Simulation summary

[PBEsol+DMFT] TiCu2 (space group Cmcm): largest paramagnetic-state d-shell local moment at long times = 0.314 μ_B, largest instantaneous d-shell magnetic moment = 1.694 μ_B, quasiparticle mass enhancement = 1.369
[vdW-DF-C09] rock-salt InP, +1% biaxial strain in the (110) plane, other dimensions held: calculated band-gap energy = 0.00 eV; vs experiment: unstrained InP (F-43m): band gap = 1.35 eV (300 K)
[r²SCAN] PbBi2TiO6 (space group R3), on the lattice of PbBi2ZrO6: calculated band-gap energy = 2.42 eV
[r²SCAN] SrCa2LaNi (space group P4/mmm): formation energy per atom = -0.07 eV per atom
[r²SCAN] Cu3BiS4 (copper bismuth sulfide) (space group P-43m): cell volume per atom = 20.2 A^3/atom
[r²SCAN+D3(BJ)] BrCl (space group Cmcm) (remark: doubtful: it relaxed to a cell whose proportions differ from the given one's by over 8%): calculated minimum direct energy gap = 2.101 eV
[PET-MAD-S 1.6 (machine-learned potential)] Ag8SF6 (space group R-3), +1.5% biaxial strain in the (10-10) plane, other dimensions held (remark: without LO-TO splitting): highest phonon wavenumber at q = 0 (without LO–TO splitting) = 331 1/cm
[HISS+SOC] Ti-Nb-Al compound TiNbAl6 (space group Cmmm): mean density of states in a window of roughly ±0.2 eV centred on E_F = 0.221 states/eV per atom
[r²SCAN] Pt-Pd compound Pt3Pd (space group Pm-3m): cell volume per atom = 15.2 A^3/atom
[PBEsol] Hf-Zr-Co-Zn compound HfZrCo2Zn (space group Imm2), +2.25% uniaxial strain along [010], other dimensions held (remark: without LO-TO splitting): highest phonon wavenumber at q = 0 (without LO–TO splitting) = 251 1/cm
[PBEsol] Hf2GeN4 (space group I-42d), +1.2% uniaxial strain along [001]: wavenumber of the lowest-lying optical phonon at the Brillouin zone centre (negative if imaginary) = 76.95 1/cm, mean electronic dielectric constant ε_∞ = 7.750, directionally averaged long-wavelength refractive index = 2.784, signed birefringence (n_ε − n_ω) = 0.126
[PET-OMAD-S (machine-learned potential)] AlB2-type MgB2, -3% uniaxial strain along [11-20]: wavenumber of the lowest-lying optical phonon at the Brillouin zone centre (negative if imaginary) = 329.9 1/cm